monoclinic Ba2Bi2O5 [P21/c], vacancy on the O sublattice (VO), Wyck. 4e, frac. coords 0.31 0.73 0.96, defect's lowest-energy growth limit; r2SCAN with HSE06 band edges (remark: further charges may be stable); defect formation energy E^f for a mid-gap Fermi level -0.16 eV
Cs2NaErCl6 [Fm-3m], Er on Na's site, in the growth that favours it most; r2SCAN+rVV10 with HSE06 band edges; defect formation energy E^f for a mid-gap Fermi level -1.96 eV
antiperovskite Ca3SnO, La-for-Ca substitution (LaCa), in the growth regime where the defect forms most readily; r2SCAN with HSE06 band edges; defect formation energy E^f for a mid-gap Fermi level 0.21 eV
Mg2GaPN4 [Pmn21], Ga vacancy, in the growth that favours it most; r2SCAN with HSE06 band edges; defect formation energy E^f for a mid-gap Fermi level 5.41 eV
Ba2CaBi2 [Cmc21], Ca vacancy, in the growth that favours it most; r2SCAN+rVV10 with HSE06 band edges; defect formation energy E^f for a mid-gap Fermi level 1.79 eV
3C-SiC, S-for-C substitution (SC), in the growth regime where the defect forms most readily; r2SCAN with HSE06 band edges (remark: further charges may be stable); defect formation energy E^f for a mid-gap Fermi level 1.44 eV
monoclinic CuAuSe4 [P21/m], P-for-Se substitution (PSe), Wyck. 2e, frac. coords 0.57 0.25 0.63, defect's lowest-energy growth limit; r2SCAN with HSE06 band edges; defect formation energy E^f for a mid-gap Fermi level 1.09 eV
tetragonal In2AlSb3 [I-4m2], vacancy on the Al sublattice (VAl), in the growth regime where the defect forms most readily; r2SCAN+rVV10 with HSE06 band edges (remark: further charges may be stable); defect formation energy E^f for a mid-gap Fermi level 1.82 eV
Sc3Ga5O12 [Ia-3d], Ga vacancy, site 24d at 0.38 0 0.25, in the growth that favours it most; r2SCAN with HSE06 band edges; defect formation energy E^f for a mid-gap Fermi level 2.49 eV
orthorhombic NH4MgPO4·6H2O [Pmn21], Li-for-Mg substitution (LiMg), in equilibrium with the competing phases the host would decompose into; r2SCAN+rVV10 with HSE06 band edges (remark: further charges may be stable); defect formation energy E^f for a mid-gap Fermi level 0.87 eV
tetragonal Ba2ZnN2 [I4/mmm], vacancy on the Ba sublattice (VBa), in the growth regime where the defect forms most readily; r2SCAN with HSE06 band edges (remark: further charges may be stable); defect formation energy E^f for a mid-gap Fermi level 3.54 eV
triclinic Mg2B2O5, H interstitial (H_i), in the growth regime where the defect forms most readily; r2SCAN with HSE06 band edges; defect formation energy E^f for a mid-gap Fermi level 1.52 eV
tetragonal BaSe3 [P-421m], P-for-Se substitution (PSe), growth environment most conducive to this defect, lattice site 2c (0, 0.5, 0.17); r2SCAN+rVV10 with HSE06 band edges; defect formation energy E^f for a mid-gap Fermi level 1.35 eV
Ba2CaUO6 [C2/m], Ba vacancy, in the growth that favours it most; r2SCAN with HSE06 band edges; defect formation energy E^f for a mid-gap Fermi level 1.38 eV
α-B, Cu interstitial (Cu_i), in the growth regime where the defect forms most readily; r2SCAN with HSE06 band edges (remark: further charges may be stable); defect formation energy E^f for a mid-gap Fermi level 2.13 eV
orthorhombic Ag2O3 [Fdd2], vacancy on the O sublattice (VO), 16b position, fractional coordinates 0.02, 0.33, 0.12, equilibrated with the material's decomposition products; r2SCAN with HSE06 band edges (remark: further charges may be stable); defect formation energy E^f for a mid-gap Fermi level 0.39 eV